{"compound": "hydroxylated α-cristobalite SiO2(101) with 4.9 single silanols per nm²", "system": "etch step (*O)3Si(CH3) + O(g) → (*O)3Si(CH2•) + OH(g) (O• taking H), 1.63 nm² surface cell", "method": "r²SCAN+rVV10", "O-H distance at the transition state (a bond that the reaction forms) [Å]": 1.49, "C-H distance at the transition state (a bond that the reaction breaks) [Å]": 1.16, "lower bound on the transition state's imaginary frequency [cm-1]": 81}
{"compound": "clean Pt(111)", "system": "reaction AcOH → OAc* + H* (by O-H scission; AcOH = acetic acid), 1.07 nm² supercell", "method": "r²SCAN+rVV10", "remark": "its electronic state is in doubt", "O-H distance at the transition state (a bond that the reaction breaks) [Å]": 1.56, "lower bound on the transition state's imaginary frequency [cm-1]": 387, "zero-point correction to the transition-state energy (relative to the separated reactants) [eV]": -0.15}
{"compound": "bare Mo(110)", "system": "reaction phenol → OPh* + H* (by O-H scission), 1.12 nm² cell", "method": "r²SCAN+rVV10", "O-H distance at the transition state (a bond that the reaction breaks) [Å]": 1.24, "lower bound on the transition state's imaginary frequency [cm-1]": 1319, "zero-point correction to the transition-state energy (relative to the separated reactants) [eV]": -0.27}
{"compound": "clean Ru(0001)", "system": "reaction AcOH → OAc* + H* (by O-H scission; AcOH = acetic acid), 1.01 nm² supercell", "method": "r²SCAN+rVV10", "O-H distance at the transition state (a bond that the reaction breaks) [Å]": 1.25, "lower bound on the transition state's imaginary frequency [cm-1]": 1081, "zero-point correction to the transition-state energy (relative to the separated reactants) [eV]": -0.19}
{"compound": "bare W(110)", "system": "reaction phenol → OPh* + H* (by O-H scission), 1.13 nm² cell", "method": "r²SCAN+rVV10", "O-H distance at the transition state (a bond that the reaction breaks) [Å]": 1.22, "lower bound on the transition state's imaginary frequency [cm-1]": 1280, "zero-point correction to the transition-state energy (relative to the separated reactants) [eV]": -0.26}
{"compound": "bare a-HfO2", "system": "etch step *OH + *OH → *O + H2O(g) (H2O forming from OH and a neighbouring OH; once the site has reacted with 2 HBr), 1.19 nm² surface cell", "method": "r²SCAN+rVV10", "remark": "one patch of a glass that a learned potential made", "O-H distance at the transition state (a bond that the reaction forms) [Å]": 1.23, "O-H distance at the transition state (a bond that the reaction breaks) [Å]": 1.24, "O-Hf distance at the transition state (a bond that the reaction breaks, shorter of two) [Å]": 2.16, "O-Hf distance at the transition state (a bond that the reaction breaks, longer of two) [Å]": 3.16, "lower bound on the transition state's imaginary frequency [cm-1]": 1089}